Calculated properties

Formula; Space group; Method; Mean atomic volume [A^3/atom]
Y2Au2S3O; Pm; PBEsol; 21